DFT results

[PBEsol on r2SCAN geometries] PdGe (Pnma, #62), [010](001) slip, 0.98 Å gap between the atomic planes sheared past each other, unit cell with b < a < c (remark: not checked against measurements): unstable stacking energy, atoms relaxed only perpendicular to the fault plane = 1220 mJ/m²